First-principles data

Q: What does r²SCAN+rVV10 give for the ligand transfer F* + SiCl4 → Cl* + SiFCl3, which hands Cl to a top Ca atom (originally bonded to 7 F) on CaF$_{2}$ (111) surface (cell area 1.52 nm²)?
A: The new chlorine–calcium bond length in the product is 2.81 Å.

Task: estimate the r²SCAN+rVV10 result for a 2-atom Rh cluster on bare Si(100), with buckled dimers (p(2×2)) (lowest form found, including any reaction with the surface) (remark: this method missed its lab check; an atom lies within the surface; includes the cost of raising sunken adatoms to the surface; it reacts with the surface, and a lower structure may well be missing).
Answer: island binding energy per atom with respect to well-separated adatoms (> 0 if bound) 0.16 eV

Q: What does one-shot HSE06 on r²SCAN+rVV10 orbitals and geometries give for a freestanding Hf$_{0.5}$Zr$_{0.5}$O$_{2}$ membrane with (001) faces and 6 cation layers, derived from the polar oIII polymorph (Pca2_1) (polar axis c, Hf and Zr in alternate planes, with 2 × (O added as a peroxide) on each face per 26 Å² cell, faces named by its polarization as cut) (remark: not checked against measurements)?
A: The E$_{rel}$ of the parent crystal (reference: bulk monoclinic P21/c) is 66.7 meV per cation.

Q: What does B2GP-PLYP-D3(BJ)//ωB97X-D3(BJ) give for the gas-phase dissociative electron attachment e⁻ + GaMeF2 → GaMeF + F⁻ (remark: not checked against measurements)?
A: The thermochemical threshold at 0 K is 2.15 eV.

Task: estimate the LDA result for rock salt Al0.67Sc0.33N with Lu on 8.33% of the cation sites (stress-free, one quasi-random Al28Sc16Lu4N48 cell) (remark: the same calculation in r2SCAN+rVV10 missed its lab check).
Answer: E − E$_{wz}$ 6.2 meV per formula unit

Task: estimate the DD-PBE0 result for an intact H$_{2}$ molecule in the interstitial space of amorphous In–Ga–Zn oxide (In/Ga/Zn = 3/1/1) (average over sites adjacent to voids) (remark: a learned potential made the glass; not checked against measurements).
Answer: minimum energy barrier for a single hop from H$_{2}$ to one H on a metal atom plus a hydroxyl, charge 0 0.57 eV and minimum E$_{a}$ for one intersite jump of H$_{2}$ (q = 0) 1.07 eV

Task: estimate the r2SCAN result for polar orthorhombic (Pca21) Hf$_{0.5}$Zr$_{0.5}$O$_{2}$ with Er on 18.8% of the cation sites and compensating vacancies on 4.69% of the O sites (zero external stress, one Hf$_{13}$Zr$_{13}$Er$_{6}$O$_{61}$ SQS supercell, one domain, index 1 for the long axis and 3 for the polar axis, pointing along P relative to fluorite) (remark: not checked against measurements; the polar phase is strongly distorted; a more distorted form of the stress-free polar phase is lower).
Answer: elastic constant C$_{11}$ 336 GPa, elastic constant C$_{22}$ 380 GPa, elastic constant C$_{33}$ 370 GPa, elastic constant C$_{23}$ 125 GPa, elastic constant C$_{13}$ 102 GPa and elastic constant C$_{12}$ 132 GPa

Q: What does r2SCAN give for slip by 1/3[2-1-10] on (01-11) in MoC (P-6m2) (remark: not checked against measurements)?
A: The γ$_{us}$ (normal and lateral relaxation) is 2362 mJ/m² and the normalised shear displacement at the peak of the γ-line, relaxed laterally and along the normal is 0.4.